- gas-phase reaction between GeH₄ and SiHCl yielding the insertion product GeH₃SiH₂Cl: PW6B95-D3(BJ)//ωB97X-D3(BJ) enthalpy of reaction at 298 K -198.6 kJ mol⁻¹